| Formula | System | Theory | Remark | Result |
|---|---|---|---|---|
| Cr-doped layered hexagonal AlN (33.3% of cation sites, layers held flat) | stress-free, one quasi-random Al32Cr16N48 cell | r2SCAN+rVV10 | not checked against measurements; an electronic state is unsure | lattice parameter a 3.350 Å; cell length c 4.124 Å |
| F-43m phase of SiGe with Al-for-Si substitution at 6.25% of the Si positions (doping level 1.5×10²¹ cm⁻³) | ordered alloy, periodic array of neutral dopants, at the undoped r2SCAN lattice | DFT (r2SCAN) | not checked against measurements | average linear lattice strain if the cell were allowed to relax 0.211 %; lattice strain Δa/a<sub>0</sub> normalised by the number of dopant atoms per unit volume 1.44 Å^3; theoretical strain-only band gap change ΔE<sub>g</sub> on doping 0.010 eV |
| methyl-terminated amorphous SiO<sub>2</sub> with residual OH (2.8 Si-CH<sub>3</sub> and 1.4 OH per nm²), a model of SiOCH | reaction O-H* + SiMe2(NMe2)2 → O-SiMe2(NMe2)* + HNMe2 (SiMe2(NMe2)2 = bis(dimethylamino)dimethylsilane), 1.45 nm² cell, gas at 10 Pa | transition-state theory on r2SCAN+rVV10 | this method missed its lab check on sticking probabilities; one patch of a glass that a learned potential made; the slab may have a lower form | Arrhenius activation energy referenced to the adsorbed state at 250 °C 0.64 eV; log10 of the frequency factor for reaction of the adsorbed molecule in s⁻¹ at 250 °C 11.1; decadic logarithm of the rate coefficient in s⁻¹ for reaction out of the adsorbed state at 250 °C 4.9; log10 k<sub>r</sub> (reverse reaction, k<sub>r</sub> in s⁻¹) at 250 °C -0.5; log10 of the probability of reaction per gas-surface collision at 250 °C -5.4 |
| boron-containing Σ = 13 (431)[-111] symmetrical tilt boundary in body-centred cubic Mo | interstitial, 3.95 solute atoms per nm² | PBEsol + Landauer transport | the same calculation in r2SCAN missed its lab check on pure metals' clean boundaries; the solute changed the boundary's structure; may not be converged | solute-induced increase in specific grain boundary resistance -0.021 fΩ m²; ASR (area-specific resistance) 0.750 fΩ m²; average electron reflection coefficient 47.9 %; G/A (Landauer) 0.6384 ×10¹⁵ S/m² |